{"formula": "monoclinic IrCo2Pt", "sg": "C2/m", "xc": "GGA-PBEsol", "magnetic moment [μB/atom]": 0.99}
{"formula": "tetragonal CoNiZnSn", "sg": "P4mm", "case": "under biaxial strain of +1.2% in the (001) plane", "xc": "SCAN", "magnetic moment [μB/atom]": 0.33}
{"formula": "Cr2PBr2I", "sg": "Pmm2", "case": "spins alternating (010) planes", "xc": "rev-vdW-DF2", "magnetic moment [μB/atom]": 0.06}
{"formula": "orthorhombic Gd2TiN3", "sg": "Immm", "case": "under biaxial strain of +1% in the (100) plane", "xc": "GGA-PBEsol", "magnetic moment [μB/atom]": 2.31}